Computed values

- Mn₂MoW in Fm3̄m, #225: r²SCAN G 50 GPa, Young's modulus 138 GPa